{"compound": "clean TiN(100)", "system": "etch step O3(g) → O (on 1 Ti) + O2 (on 2 Ti) (O3 breaking its O-O bond), 1.16 nm² cell", "method": "r²SCAN+rVV10", "ZPE(TS) − ZPE(adsorbed state) [eV]": -0.03, "zero-point contribution to the energy of the transition state above the separated reactants [eV]": 0.02, "ZPE correction to the adsorption energy before reaction [eV]": 0.05, "ΔZPE of reaction (separated reactants → product) [eV]": 0.08}